compound & case & functional & remark & summed Bader partial charge of the atoms supplied by the gas (transition state) [e] & overall Bader (AIM) charge on the atoms of gas-phase origin with the products adsorbed on the surface [e] \\
\hline
amorphous SiO2 with a surface OH density of 4.1 nm⁻² & etch step (*O)2SiF2 + HCOOH(g) → (*O)SiF2(OCHO) + *OH (HCOOH breaking the Si-O back bond; once the site has reacted with 1 HF), site: Si, initial bonds: F 1.57 Å, F 1.58 Å, O 1.60 Å, O 1.61 Å, bond broken: 1.61 Å, cell area: 1.45 nm² & r2SCAN+rVV10 & one patch of a glass that a learned potential made; one site of one small amorphous model; the surface is metastable, as it has a lower form; charges from the smooth valence density & -0.09 & -0.12 \\